{"compound": "low-density amorphous InGaZnO₄ (5.24 g/cm³)", "system": "O atom (bonded to 1 In, 1 Ga and 1 Zn; 2.53 Å from the defect) at an O vacancy (charge 0; the missing O was bonded to 2 Ga and 1 Zn; nearest metals Zn at 1.4 Å, Ga at 1.7 Å, Ga at 2.8 Å, Ga at 3.6 Å and In at 3.7 Å)", "method": "LAK on r²SCAN geometries", "remark": "such values missed their lab check; a learned potential made the glass", "¹⁷O quadrupolar coupling constant C_Q [MHz]": 6.17}